Computed values

At the ωB97M-V//ωB97X-D3(BJ) level, the gas-phase dissociative electron attachment e⁻ + InCl2(OEt) → InCl(OEt) + Cl⁻ (remark: not checked against measurements) shows a thermochemical threshold energy at 0 K of 0.16 eV.
According to PBE0-D3(BJ)//ωB97X-D3(BJ), dissociative electron attachment to gas-phase PdBr2 yielding PdBr⁻ + Br (remark: not checked against measurements) has a thermochemical threshold energy at 0 K of -0.18 eV.
According to PBE0-D3(BJ)//ωB97X-D3(BJ), the gas-phase DEA pathway of WCl5(SH) with WCl5⁻ as the ionic fragment and SH as the neutral fragment (remark: not checked against measurements) has a thermochemical threshold energy at 0 K of -1.86 eV.
At the CCSD(T)//ωB97X-D3(BJ) level, the gas-phase ion-pair formation e⁻ + GaMe2I → GaMeI⁺ + CH3⁻ + e⁻ (remark: not checked against measurements) shows a thermochemical threshold energy at 0 K of 9.80 eV.
At the ωB97M-V//ωB97X-D3(BJ) level, the gas-phase dissociative electron attachment e⁻ + AlMe2(nBu) → AlMe(nBu)⁻ + CH3 (remark: not checked against measurements) shows a thermochemical threshold energy at 0 K of 2.66 eV.
According to CCSD(T)//ωB97X-D3(BJ), the gas-phase dissociative electron attachment e⁻ + HfMeF2 → HfF2⁻ + CH3 (remark: not checked against measurements) has a thermochemical threshold energy at 0 K of 2.04 eV.
According to ωB97M-V//ωB97X-D3(BJ), the gas-phase ion-pair formation e⁻ + Ti(OtBu) → Ti⁺ + OtBu⁻ + e⁻ (remark: not checked against measurements; unsure, as CCSD(T) disagrees; a ground state's spin is unsure) has a thermochemical threshold energy at 0 K of 8.81 eV.
At the PBE0-D3(BJ)//ωB97X-D3(BJ) level, the gas-phase ion-pair formation e⁻ + SiMe2(OiPr) → SiMe2⁻ + OiPr⁺ (rearranged) + e⁻ (remark: not checked against measurements) shows a thermochemical threshold energy at 0 K of 8.93 eV.
At the CCSD(T)//ωB97X-D3(BJ) level, the gas-phase ion-pair formation e⁻ + Nb(O)Me2 → NbMe2⁺ + O⁻ + e⁻ (remark: not checked against measurements; some of this molecule's thresholds have a large triples correction) shows a thermochemical threshold energy at 0 K of 13.23 eV.
At the B2GP-PLYP-D3(BJ)//ωB97X-D3(BJ) level, the gas-phase dissociative ionization e⁻ + RuBr2 → RuBr⁺ + Br + 2 e⁻ (remark: not checked against measurements) shows a thermochemical threshold energy at 0 K of 11.39 eV.
According to PBE0-D3(BJ)//ωB97X-D3(BJ), the gas-phase dissociative electron attachment e⁻ + SnH(SiH3) → Sn(SiH3) + H⁻ (remark: not checked against measurements) has a thermochemical threshold energy at 0 K of 1.88 eV.
At the CCSD(T)//ωB97X-D3(BJ) level, the gas-phase reaction e + TaF2Cl3 → TaF2Cl2 + Cl⁺ + 2e (remark: not checked against measurements) shows a thermochemical threshold energy at 0 K of 16.90 eV.
According to ωB97M-V//ωB97X-D3(BJ), the gas-phase dissociative electron attachment e⁻ + MnMe(CO)2 → Mn(CO)2⁻ + CH3 (remark: not checked against measurements; a ground state's spin is unsure; spin-contaminated) has a thermochemical threshold energy at 0 K of 1.74 eV.
According to PBE0-D3(BJ)//ωB97X-D3(BJ), the gas-phase dissociative ionization e⁻ + SeH(OEt) → SeH⁺ + OEt + 2 e⁻ (remark: not checked against measurements; a structure keeps a stray imaginary mode) has a thermochemical threshold energy at 0 K of 11.79 eV.
At the CCSD(T)//ωB97X-D3(BJ) level, the gas-phase ion-pair formation e⁻ + AlH3(NEtMe2) → AlH2(NEtMe2)⁺ + H⁻ + e⁻ (remark: not checked against measurements) shows a thermochemical threshold energy at 0 K of 8.09 eV.
At the r2SCAN-D4//ωB97X-D3(BJ) level, the gas-phase ion-pair formation e⁻ + Sb(NMe2) → Sb⁻ + NMe2⁺ + e⁻ (remark: not checked against measurements; a ground state's spin is unsure; the ion is taken intact, though it has a lower isomer) shows a thermochemical threshold energy at 0 K of 9.31 eV.
At the PBE0-D3(BJ)//ωB97X-D3(BJ) level, the gas-phase ion-pair formation e⁻ + MeOCH2CH2OMe → CH3OCH2CH2O⁺ (as loosely held pieces) + CH3⁻ + e⁻ (parent molecule: 1,2-dimethoxyethane) (remark: not checked against measurements) shows a thermochemical threshold energy at 0 K of 9.51 eV.
According to B2GP-PLYP-D3(BJ)//ωB97X-D3(BJ), the gas-phase dissociative ionization e⁻ + TaF5(NHMe2) → TaF4(NHMe2)⁺ + F + 2 e⁻ (remark: not checked against measurements) has a thermochemical threshold energy at 0 K of 12.51 eV.
According to B2GP-PLYP-D3(BJ)//ωB97X-D3(BJ), the electron-induced ion-pair dissociation of gaseous MoBr(CO)4 into CO⁺ and MoBr(CO)3⁻ (remark: not checked against measurements) has a thermochemical threshold energy at 0 K of 11.43 eV.
At the PBE0-D3(BJ)//ωB97X-D3(BJ) level, the gas-phase dissociative ionization e⁻ + GeCl3(StBu) → GeCl3⁺ + StBu + 2 e⁻ (remark: not checked against measurements) shows a thermochemical threshold energy at 0 K of 11.56 eV.
According to r2SCAN-D4//ωB97X-D3(BJ), the gas-phase dissociative electron attachment e⁻ + Hf(vinyl)Cl3 → Hf(vinyl)Cl2 + Cl⁻ (remark: not checked against measurements) has a thermochemical threshold energy at 0 K of 1.67 eV.
At the B2GP-PLYP-D3(BJ)//ωB97X-D3(BJ) level, the gas-phase electron–GaCl2(PH3) collision process yielding the GaCl(PH3)⁺ fragment ion, a neutral Cl atom and 2 free electrons (remark: not checked against measurements) shows a thermochemical threshold energy at 0 K of 10.55 eV.
At the PBE0-D3(BJ)//ωB97X-D3(BJ) level, dissociative electron attachment to gas-phase MgBr2 yielding MgBr⁻ + Br (remark: not checked against measurements) shows a thermochemical threshold energy at 0 K of 2.42 eV.
At the PBE0-D3(BJ)//ωB97X-D3(BJ) level, the gas-phase dissociative electron attachment e⁻ + Hf(NMe2)(OH)2 → Hf(OH)2 + NMe2⁻ (remark: not checked against measurements) shows a thermochemical threshold energy at 0 K of 3.44 eV.